First-principles data

[PET-OMat-S+D3(BJ) (machine-learned potential)] ordered Ge0.5Si0.5O2 in I41md, neutral Ge vacancy (VGe), 48-atom supercell, referenced to the pure elements: ΔEf = 11.48 eV